Calculated properties

[HSE06 ΔSCF on r²SCAN+rVV10 geometries] surface-fluorinated (-111)-oriented monoclinic HfO2 (fluorine areal density 18.3 nm⁻²), surface Hf atom (bonded to 4 F and 4 O; 2.2 Å below the adsorbate-free surface's top heavy atom) beside intact adsorbed HCOOH, 0.76 nm⁻² coverage (remark: its lab check passed, but had no case like this; the surface is metastable, as it has a lower form; a bond of the surface opens; less sure for a transition metal in a compound): Hf 4f7/2 core-level shift with respect to the substrate line = 0.98 eV